First-principles data

Calculations on a freestanding (111)-oriented monoclinic Hf₀.₅Zr₀.₅O₂ (P21/c) thin film with a thickness of 6 cation layers (Hf/Zr alternate-plane ordering, clean, 1 Sr-for-Hf substitution and 1 V_O per 49 Å² surface unit cell, dopants in the subsurface cation plane (second from the surface)) with PBEsol on r²SCAN+rVV10 geometries (remark: the same calculation in r2SCAN+rVV10 missed its lab check) yield a segregation energy from the film's middle (negative if favorable) of -1.200 eV per Sr.